r²SCAN+U run on hexagonal iron rhodium oxide (FeRhO3) in P6_3/mmc finished: formation energy = -1.30 eV per atom